formula & case & method & remark & result \\
\hline
pre-reaction complex of the gas-phase protolysis RhF$_6$ + CH$_3$CH(CH$_3$)OH → Rh(CH$_3$CH(CH$_3$)O)F$_5$ + HF & S = 3/2 & ωB97M-V//ωB97X-D3(BJ) & not checked against measurements & H − H(separated reactants) at 298 K -163.8 kJ mol⁻¹ \\
gas-phase dissociative ionization e⁻ + TaCl4(Me-amd) → TaCl3(Me-amd) + Cl⁺ + 2 e⁻ & Me-amd: N,N'-dimethylacetamidinato & B2GP-PLYP-D3(BJ)//ωB97X-D3(BJ) & not checked against measurements & reaction threshold energy from thermochemistry at 0 K 16.89 eV \\
sinoite (disilicon dinitride oxide) & N$_\text{O}$–Al$_\text{Si}$ center, lowest formation energy configuration for each q & DD-r²SCAN & the pair may not be bound; the supercell may bias an open shell's anisotropy; not checked against measurements & algebraically smallest eigenvalue of P$_{ij}$, the elastic dipole tensor, in the -1 charge state with E$_F$ at the valence-band edge (positive if the crystal expands) 7.9 eV; intermediate principal component of the defect elastic dipole in charge state -1, Fermi energy at the valence-band maximum, positive for a defect that expands the host 10.1 eV; highest principal component of the elastic dipole tensor, P$_{max}$ (charge state -1, Fermi level at the valence band maximum, positive for expansion of the host) 14.2 eV \\
monoclinic HfO$_2$($\bar{1}$11) hydroxylated to 2.3 bridged and 2.3 terminal OH groups/nm² & C atom (bonded to H, O and 2 C; one of 4 alike) of intact adsorbed Hf(OiPr)4, adsorbed at a surface density of 0.57 × 10¹⁴ per cm² & r²SCAN ΔSCF on r²SCAN+rVV10 geometries & its lab check passed, but had no case like this & C 1s binding energy (referenced to the vacuum level of the adsorbate-free surface, calibrated to one measured line) 291.43 eV \\
NiCl$_2$/Ni(111) adsorption system & - & RPBE//rev-vdW-DF2 & the same calculation in rev-vdW-DF2 missed its lab check on binding energies & free energy of adsorption with harmonic vibrational contributions at 200 °C and 10 Pa -0.57 eV; free energy of adsorption with harmonic vibrational contributions at 300 °C and 10 Pa -0.31 eV; free energy of adsorption with harmonic vibrational contributions at 400 °C and 10 Pa -0.06 eV \\
Si0.5Ge0.5(100)-(2×1), with one Cl on each dimer atom & C atom (in CH3In; bonded to 3 H and In) of reacted InMe3 (split into CH3ClIn (with Cl from the slab, on Si) and C2H6 (with no bond to the surface)), coverage 0.82 per nm² & r²SCAN ΔSCF on r²SCAN+rVV10 geometries & its lab check passed, but had no case like this; one random arrangement of the alloy; other products may be lower & C 1s binding energy (referenced to the vacuum level of the adsorbate-free surface, calibrated to one measured line) 288.78 eV \\
pristine Al(111) & ordered monolayer of the alcohol C10H5F17O (R-OH → RO* + ½ H2, R = 1H,1H,2H,2H-perfluorodecyl) & optB88-vdW on rev-vdW-DF2 geometries & this kind of calculation missed its lab check & surface density that minimises the energy per adsorbed molecule (2.42, 2.9 and 3.63 compared) 2.42 molecules/nm² \\
monoclinic zirconium dioxide & V$_\text{O}$–Nb$_\text{Zr}$ center, charge +2, spin 1/2, on the O site with 3 Zr at a mean 2.09 Å, about C1 symmetry, nucleus: Zr with 6 O at 2.04 to 2.24 Å, 3.57 Å from the atom with the most spin & r²SCAN on HSE06 geometries & hardly checked against measurements for such a metal; the isotropic part is numerically unsure by about 3 MHz; the isotropic part lacks core polarization; in a test radical the isotropic part was over 25% off the all-electron value & isotropic component of the ⁹¹Zr hyperfine tensor 7.38 MHz \\